Simulation summary

Crystal, Symmetry, Theory, Result
CuAuSe3S, "P2_1/m, #11", r²SCAN, average volume per atom 21.9 Å^3/atom
Li8ThO6, "R-3, #148", r²SCAN shifted to the HSE06 gap, static refractive index n(0) 1.74; high-frequency dielectric constant 3.03; n at 589 nm 1.77; double refraction at long wavelengths 0.040; Δn(589 nm) 0.043; Abbe number 46
Sc2CoIr, P4/mmm, r²SCAN, CIE L* 72; color coordinate a* 5; CIE b* -1; CIELAB chroma C* 5
Sr3Pd2Sn3, "Cmcm, #63", r²SCAN, CIE L* 76; color coordinate a* -3; CIE b* 3; CIELAB chroma C* 4
Ca3RhN3, P63/m, r²SCAN, imaginary part of the interband dielectric function at 0.5 eV 1.9; imaginary part of the interband dielectric function at 0.75 eV 1.5; imaginary part of the interband dielectric function at 1 eV 6.3; imaginary part of the interband dielectric function at 1.25 eV 7.9; imaginary part of the interband dielectric function at 1.5 eV 3.8; imaginary part of the interband dielectric function at 2 eV 1.7
Eu2O3, "C2/m, #12", r²SCAN, μ_0M_s 1.91 T
La3Pt4Zn4, Immm, r²SCAN, ρ × λ (worst axis) 28.3 ×10⁻¹⁶ Ω m²
Zr4IrN2, Cmcm, r²SCAN, zirconium 4d density of states at the Fermi energy per eV per zirconium atom 0.47; iridium 5d density of states at the Fermi energy per eV per iridium atom 0.52; nitrogen 2p density of states at the Fermi energy per eV per nitrogen atom 0.072
RhPdGe2, "Pmn2_1, #31", r²SCAN, mean imaginary dielectric constant ε₂ due to interband transitions at wavelengths of 800 to 2500 nm 17
Y2MgIn, "P4/mmm, #123", r²SCAN, Y 4d orbital occupancy per atom 2.3; normalized first moment of the occupied Y 4d projected density of states about EF -1.38 eV; In 5s orbital occupancy per atom 1.2; normalized first moment of the occupied In 5s projected density of states about EF -5.71 eV; In 5p orbital occupancy per atom 2.5; normalized first moment of the occupied In 5p projected density of states about EF -1.89 eV
Li3ReH8, "Cm, #8", r²SCAN, average volume per atom 8.2 Å^3/atom
CaYMg14, "P4/mmm, #123", r²SCAN, Y 4d orbital occupancy per atom 3.2; normalized first moment of the occupied Y 4d projected density of states about EF -1.23 eV